Crystal & Space group & Theory & Result \\
\hline
Ga$_2$SbS$_4$ & P4/nnc, No. 126 & r²SCAN & Sb 5p-band center vs. VBM (occupied states) -2.89 eV; sulfur 3p occupation number per atom 4.6; S 3p-band center vs. VBM (occupied states) -2.57 eV \\
La$_5$Co$_2$Ag & I4/mcm, No. 140 & r²SCAN & maximum sphere-projected spin moment 1.07 μB; energy of the most stable non-altermagnetic spin configuration with respect to the most stable altermagnetic one -42 meV per magnetic atom \\
Y$_6$AsTe$_2$Se$_3$ & C2/m, No. 12 & r2SCAN+rVV10 & free-carrier plasma energy without interband screening 2.94 eV; minimum principal-axis bare plasma energy ħω_p,min 2.86 eV; energy of the lowest plasmon mode 16.43 eV; localized surface plasmon resonance quality factor −ε$_1$/ε$_2$ at 633 nm 0.41; opaque-surface solar absorptance α$_{sol}$ 50 %; T$_{lum}$ (film thickness 10 nm) 70 % \\
C$_{15}$H$_{14}$BrNO$_4$ & P1, No. 1 & r2SCAN+rVV10 & ∂E$_g$/∂p -97.5 meV/GPa; calculated volumetric deformation potential of the energy gap 1.22 eV; incompressibility K 12.6 GPa \\
LaCrTiO$_6$ & P-31c, No. 163 & r2SCAN+U & O-site V$_{zz}$ 3.46 ×10²¹ V/m²; EFG asymmetry parameter η at the O site 0.85; O quadrupolar coupling magnitude 2.14 MHz; maximum oxygen nuclear quadrupole resonance (NQR) frequency 0.580 MHz \\
BaSr5Au4 & C2/m & r²SCAN & E$_{form}$ -0.6 eV/atom \\
C6H5BrN2 & P21/c & r2SCAN+rVV10 & bromine 4p occupation number per atom 5.7; Br 4p-band center vs. VBM (occupied states) -0.33 eV \\
YPS & Pnma, No. 62 & r²SCAN & average Y Bader charge 1.92 e; average P Bader charge -0.63 e; average S Bader charge -1.30 e \\
KGaTe$_3$ & P1, No. 1 & r2SCAN+rVV10 & effective mass of holes at 6° to the c-axis 1.1 mₑ; m* of holes at 6° from the normal to (100) 2.4 mₑ; effective hole mass at 7 degrees from the direction perpendicular to the a–c plane 11 mₑ \\
CsBa$_2$ReO$_6$ & R-3, No. 148 & r²SCAN & O-site V$_{zz}$ -1.29 ×10²¹ V/m²; EFG asymmetry parameter η at the O site 0.91; O quadrupolar coupling magnitude 0.796 MHz; maximum oxygen nuclear quadrupole resonance (NQR) frequency 0.214 MHz \\
C$_{10}$H$_8$CuN$_2$O$_6$V$_2$ & P-1, No. 2 & r2SCAN+rVV10 & effective mass of electrons at an angle of 4° to the crystallographic b axis 13 mₑ; m$_n$* at 3° to the bc-plane normal 44 mₑ \\
K3ErBi2Te6 & C2/m & r2SCAN+rVV10 & V/N 36 Å³/atom \\
Ti$_6$Fe$_5$Ir & Cmmm, No. 65 & r²SCAN & titanium 3d occupation number per atom 2.9; normalized first moment of the occupied Ti 3d projected density of states about E$_F$ -2.22 eV; iron 3d occupation number per atom 6.9; normalized first moment of the occupied Fe 3d projected density of states about E$_F$ -1.88 eV; iridium 5d occupation number per atom 8.0; normalized first moment of the occupied Ir 5d projected density of states about E$_F$ -3.85 eV \\
Sc$_2$RuPt & Fm-3m, No. 225 & r²SCAN & wavelength at the reflectance minimum 420 nm; reflectance at the local minimum of the reflection spectrum 35 % \\
Zr2AuGa & P4/mmm & r²SCAN & gallium 4p occupation number per atom 2.5; normalized first moment of the occupied Ga 4p projected density of states about E$_F$ -2.68 eV \\
CsCoZrSe$_3$ & P2$_1$/m, No. 11 & r2SCAN+rVV10 & magnetic moment 0.0 μB per atom \\